Computed values

At the PBEsol ΔSCF on r²SCAN+rVV10 geometries level, a surface Cu atom (bonded to 9 Cu, and to N and Co of the adsorbate; 0.1 Å below the adsorbate-free surface's top heavy atom) beside intact adsorbed Co(CO)3(NO) on bare Cu(111) slab (coverage = 1.14/nm2) (remark: its lab check passed, but had no case like this) shows a Cu 2p3/2 binding energy (referenced to the Fermi level, calibrated to one measured line) of 932.98 eV and a Cu 2p3/2 core-level shift with respect to the substrate line of 0.17 eV.